Calculated properties

compound & symmetry & system & functional & remark & result \\
\hline
Co$_{5}$Pd$_{3}$ & R3m & ferromagnetic & DFT (LDA) & - & density of states within about 0.2 eV of the Fermi level 1.145 states/eV per atom; spin polarisation near the Fermi level -68.29 %; largest spin moment on one atom 1.938 μB \\
HfZr$_{2}$CoNi$_{2}$Al$_{3}$ & Amm2 & -2% equibiaxial strain in (001) & hybrid DFT (HSE06) & - & density of states within about 0.2 eV of the Fermi level 0.429 states/eV per atom; energy relative to the unstrained cell 7.777 meV/atom; mean in-plane stress, positive in tension -4.880 GPa \\
NaVS$_{2}$ & R3m & ε_[11-20] = -2%, uniaxial & DFT-PBEsol & not the ground state & density of states within about 0.2 eV of the Fermi level 0.928 states/eV per atom; mean Fermi velocity 0.950 10⁵ m/s; spin polarisation near the Fermi level 96.95 %; largest spin moment on one atom 1.806 μB; energy relative to the unstrained cell -1.009 meV/atom; uniaxial stress, positive in tension -0.326 GPa \\
Nb3Al2 & P4/mbm & at 10 GPa & MS2 & - & density of states within about 0.2 eV of the Fermi level 0.373 states/eV per atom \\
Hf$_{2}$Al$_{2}$C$_{3}$ & C2/m & - & vdW-DF3-opt1 & - & density of states within about 0.2 eV of the Fermi level 0.288 states/eV per atom \\
MgHf$_{4}$Co$_{5}$ & P4/mmm & - & optB88-vdW & - & density of states within about 0.2 eV of the Fermi level 0.970 states/eV per atom \\
Ti$_{5}$ZnTl$_{2}$ & I4/mmm & - & DFT (LDA) & - & density of states within about 0.2 eV of the Fermi level 1.114 states/eV per atom \\
ScFeCo & Imma & - & mBEEF & - & density of states within about 0.2 eV of the Fermi level 0.482 states/eV per atom; spin polarisation near the Fermi level -33.42 %; largest spin moment on one atom 2.560 μB \\
PdIn$_{5}$ & P4/mmm & ε_[110] = +1.5%, uniaxial & OFR2 & - & density of states within about 0.2 eV of the Fermi level 0.381 states/eV per atom \\
HfMnIr2Co2Ga2 & P-4m2 & - & HISS & - & density of states within about 0.2 eV of the Fermi level 0.236 states/eV per atom; spin polarisation near the Fermi level -8.27 %; largest spin moment on one atom 3.876 μB \\
LaZnGa & Ima2 & - & DFT (r2SCAN) & - & density of states within about 0.2 eV of the Fermi level 0.378 states/eV per atom; energy relative to the Imm2 structure 7.45 meV/atom \\
WAlO$_{4}$ & Cmmm & - & DFT (r2SCAN) & - & density of states within about 0.2 eV of the Fermi level 0.155 states/eV per atom \\
MnPd$_{8}$ & I4/mmm & -1.5% equibiaxial strain in (110) & DFT (r2SCAN) & - & density of states within about 0.2 eV of the Fermi level 0.877 states/eV per atom; spin polarisation near the Fermi level -27.42 %; largest spin moment on one atom 4.244 μB; energy relative to the unstrained cell 3.829 meV/atom; mean in-plane stress, positive in tension -2.694 GPa \\
Ta$_{3}$NbW$_{2}$Ag$_{2}$ & Pmm2 & at 6 GPa & r2SCAN+SOC & - & density of states within about 0.2 eV of the Fermi level 0.773 states/eV per atom \\
SrCoHgGa$_{2}$ & P4/mmm & - & DFT (LDA) & - & density of states within about 0.2 eV of the Fermi level 0.560 states/eV per atom \\
TaSi$_{2}$ (tantalum disilicide) & C2/m & - & revTPSS & - & density of states within about 0.2 eV of the Fermi level 0.544 states/eV per atom \\
Ca$_{2}$Ir$_{4}$InGe$_{3}$ & P-4m2 & -3.6% strain along the [001] axis, no transverse cell relaxation & HISS & doubtful & density of states within about 0.2 eV of the Fermi level 0.304 states/eV per atom \\
In5N2Sb3 & Imm2 & -0.8% uniaxial strain along [010] & DFT (r2SCAN) & - & density of states within about 0.2 eV of the Fermi level 0.223 states/eV per atom; energy relative to the unstrained cell 0.479 meV/atom; uniaxial stress, positive in tension -0.591 GPa \\
Y$_{2}$O & I4$_{1}$/amd & - & r2SCAN+rVV10 & - & density of states within about 0.2 eV of the Fermi level 0.605 states/eV per atom \\
WAg & Pm-3m & at 9 GPa & DFT-PBEsol & - & density of states within about 0.2 eV of the Fermi level 1.185 states/eV per atom; mean Fermi velocity 4.031 10⁵ m/s \\
epsilon-plutonium & - & - & DFT (LDA) & not the ground state & density of states within about 0.2 eV of the Fermi level 5.763 states/eV per atom; mean Fermi velocity 1.544 10⁵ m/s; spin polarisation near the Fermi level 77.75 %; largest spin moment on one atom 4.494 μB \\
Ag$_{2}$MnI$_{6}$ & Fm-3m & - & vdW-DF2 & - & density of states within about 0.2 eV of the Fermi level 0.430 states/eV per atom; spin polarisation near the Fermi level 19.82 %; largest spin moment on one atom 3.242 μB \\
Ba$_{3}$GeAlSn$_{2}$ & Imm2 & - & WC & - & density of states within about 0.2 eV of the Fermi level 0.519 states/eV per atom \\
KIn$_{2}$TiCl$_{6}$ & R3 & - & DFT (r2SCAN) & - & density of states within about 0.2 eV of the Fermi level 0.495 states/eV per atom; spin polarisation near the Fermi level 100 %; largest spin moment on one atom 0.911 μB \\